formula, space group, system, functional, remark, result
Lu2MgHfO6, P21/c, "(111) surface, against: GaAs", "HSE06, as a correction to r²SCAN", -, ionisation energy by HSE06 7.97 eV; electron affinity by HSE06 1.23 eV
ZnInGa2As3Te, Pc, (010) surface, "HSE06, as a correction to r²SCAN+rVV10", -, ionisation energy by HSE06 5.18 eV; electron affinity by HSE06 4.02 eV
Cd4NO3F7, "Pcca, no. 54", (010) facet, "HSE06, as a correction to r²SCAN+rVV10", -, ionisation energy by HSE06 9.52 eV; electron affinity by HSE06 at the most stable face 5.98 eV
Ba2Na2O3, "R-3m, no. 166", (0001) facet, "HSE06, as a correction to r²SCAN+rVV10", about 0.6 eV more on a face of like energy, ionisation energy by HSE06 3.25 eV; electron affinity by HSE06 -0.92 eV